With DD-r²SCAN, we obtain for the Pd_Hf defect in monoclinic hafnium dioxide (P2₁/c, #14) (net spin 1 μB at charge -1 and 0 μB at charge -2, in a metastable form at charge -1) a transition level above valence band (-1/-2) of 2.45 eV and a transition level below conduction band (-1/-2) of 4.13 eV. Calculations on the Si_N defect in alpha-gallium(III) nitride (net spin 1 μB at charge 0 and 0 μB at charge -1) with HSE06 yield a transition level above valence band (0/-1) of 1.76 eV and a transition level below conduction band (0/-1) of 1.45 eV. Measurements on GaN (P63mc) find a defect level above the valence band of 0.19 eV (for Si, acceptor, N site). Measurements on GaN (wurtzite, P63mc) find a defect level above the valence band of 0.19 eV (for Si, deep acceptor, N site). Calculations on interstitial Cl in α-Ga2O3 (R-3c) with DD-RSH-CAM (remark: a lower state may be missing; the guest may have taken a host atom's site; the host's gap may be too wide; this method missed its lab check) yield a transition level above valence band (+1/-1) of 4.16 eV and a transition level below conduction band (+1/-1) of 1.74 eV. With r²SCAN, we obtain for Ru on Si's site in 4H-SiC (P63mc) (in its lowest form at each charge) (remark: not checked against measurements) a transition level above valence band (0/-1) of 2.31 eV, a pressure coefficient of the transition level's height above the valence band (0/-1) of 6 meV/GPa and a pressure coefficient of the transition level's depth below the conduction band (0/-1) of -3 meV/GPa. Calculations on Cu on Ga's site next to a vacancy of As in zinc-blende GaAs (F-43m) (in its lowest form at each charge) with HSE06 yield a transition level above valence band (+1/-1) of 0.56 eV, a pressure coefficient of the transition level's height above the valence band (+1/-1) of -90 meV/GPa and a pressure coefficient of the transition level's depth below the conduction band (+1/-1) of 207 meV/GPa. With HSE06, we obtain for La on In's site in InAl7N8 (Cm) (an ordered alloy) (remark: less sure for a partly filled d or f shell; the host's gap may be too narrow) a transition level above valence band (+1/0) of 0.74 eV and a transition level below conduction band (+1/0) of 3.81 eV. Calculations on the O_P–O_P complex in zinc blende indium(III) phosphide (F4̄3m, #216) (in its lowest form at each charge) with HSE06 yield a transition level above valence band (+2/0) of 0.66 eV, a pressure coefficient of the transition level's height above the valence band (+2/0) of -48 meV/GPa and a pressure coefficient of the transition level's depth below the conduction band (+2/0) of 137 meV/GPa. With r²SCAN, we obtain for the Ge_Al–O_N complex in w-aluminium nitride (in its lowest form at each charge) (remark: not checked against measurements) a transition level above valence band (0/-2) of 4.77 eV, a pressure coefficient of the transition level's height above the valence band (0/-2) of 24 meV/GPa and a pressure coefficient of the transition level's depth below the conduction band (0/-2) of 19 meV/GPa. With HSEsol, we obtain for the V_Si defect in tetragonal hafnium orthosilicate (I4₁/amd, #141) (in its lowest form at each charge) (remark: the same atoms are lower as another defect; not checked against measurements) a transition level above valence band (0/-1) of 2.32 eV, a pressure coefficient of the transition level's height above the valence band (0/-1) of -1 meV/GPa and a pressure coefficient of the transition level's depth below the conduction band (0/-1) of 24 meV/GPa. With HSE06, we obtain for the Irᵢ defect in β-trisilicon tetranitride (net spin 1 μB at charge -2 and 0 μB at charge -3, in a metastable form at charge -3) (remark: one charge is never the lowest (negative U)) a transition level above valence band (-2/-3) of 4.43 eV and a transition level below conduction band (-2/-3) of 1.34 eV. Calculations on oxygen ad-atom on a free-standing BiOCl sheet one layer thick with dielectric-dependent range-separated hybrid r²SCAN (remark: the same atoms are lower as another defect; such values missed their lab check) yield a transition level above valence band (0/-1) of 2.26 eV, a transition level below conduction band (0/-1) of 2.67 eV, a transition level relative to the vacuum level (0/-1) of -6.55 eV, a transition level above valence band (-1/-2) of 3.10 eV, a transition level below conduction band (-1/-2) of 1.83 eV and a transition level relative to the vacuum level (-1/-2) of -5.71 eV. With r²SCAN with HSE06 band edges + a polaron self-interaction correction, we obtain for the Sc_Sn defect in tetragonal rutile stannic oxide (remark: less sure for a partly filled d or f shell; the host's gap may be too narrow; this method missed its lab check) a transition level above valence band (0/-1) of 0.86 eV and a transition level below conduction band (0/-1) of 1.99 eV. With r²SCAN+rVV10 + spin-orbit coupling, we obtain for Na substituting for In in free-standing monolayer InSe (remark: the same atoms are lower as another defect; such values missed their lab check) a transition level above valence band (0/-1) of 1.24 eV, a transition level below conduction band (0/-1) of 0.81 eV, a transition level relative to the vacuum level (0/-1) of -5.00 eV, a transition level above valence band (+2/0) of -0.23 eV, a transition level below conduction band (+2/0) of 2.28 eV and a transition level relative to the vacuum level (+2/0) of -6.47 eV. With r²SCAN, we obtain for Ga on C's site in C (Fd-3m) (net spin 2 μB at charge +1 and 1 μB at charge 0) (remark: one charge would lose its carrier to a band; this method missed its lab check) a transition level above valence band (+1/0) of -0.08 eV and a transition level below conduction band (+1/0) of 4.44 eV. With r²SCAN+rVV10 + spin-orbit coupling, we obtain for substitutional CH on the S site in freestanding single-layer 1T-HfS₂ (remark: such values missed their lab check) a transition level above valence band (+2/+1) of -0.91 eV, a transition level below conduction band (+2/+1) of 2.47 eV, a transition level relative to the vacuum level (+2/+1) of -7.55 eV, a transition level above valence band (+1/-1) of 0.36 eV, a transition level below conduction band (+1/-1) of 1.20 eV and a transition level relative to the vacuum level (+1/-1) of -6.28 eV. With r²SCAN+rVV10 + spin-orbit coupling, we obtain for Pt-substitutional Ag in freestanding ML 1T-PtS₂ (remark: such values missed their lab check) a transition level above valence band (-1/-2) of 2.60 eV, a transition level below conduction band (-1/-2) of -0.58 eV and a transition level relative to the vacuum level (-1/-2) of -4.00 eV.